With PBEsol on HSE06 geometries, we obtain for aluminum incorporated on the lanthanum sublattice next to germanium incorporated on the lanthanum sublattice in hexagonal La2O3 (P-3m1, trigonal) (charge 0, spin 1/2, about C1 symmetry, nucleus: La with 7 O at 2.38 to 2.80 Å, 5.42 Å from the atom with the most spin) (remark: this charge is never the stable one; the isotropic part lacks core polarization) a ¹³⁹La isotropic hyperfine coupling constant of 23.5 MHz and an anisotropic ¹³⁹La hyperfine coupling constant b (A∥ = a + 2b) of 3.33 MHz.